Simulation summary

At the DD-r2SCAN level, Bi on Si's site in Si2N2O (space group Cmc21) (net spin 0 μB at charge -1 and 1 μB at charge -2) (remark: it has rearranged away from the named sites; one charge is never the lowest (negative U); such values missed their lab check) shows an E_rel (q = -1, from the q = -2 geometry) of 1.35 eV, a S (q = -1, from the q = -2 geometry) of 62, an effective mode energy in charge state -1, one-dimensional -1/-2 configuration coordinate of 18 meV, an E_rel (q = -2, from the q = -1 geometry) of 1.36 eV, a S (q = -2, from the q = -1 geometry) of 84 and an effective mode energy in charge state -2, one-dimensional -1/-2 configuration coordinate of 14 meV.
According to r²SCAN, Ir on Ti's site in rutile TiO2 (space group P42/mnm) (net spin 2 μB at charge +1 and 1 μB at charge 0) (remark: depends on the cell's size; such values missed their lab check) has an E_rel (q = +1, from the q = 0 geometry) of 0.60 eV, a S (q = +1, from the q = 0 geometry) of 12, an effective mode energy in charge state +1, one-dimensional +1/0 configuration coordinate of 37 meV, an E_rel (q = 0, from the q = +1 geometry) of 0.57 eV, a S (q = 0, from the q = +1 geometry) of 12 and an effective mode energy in charge state 0, one-dimensional +1/0 configuration coordinate of 36 meV.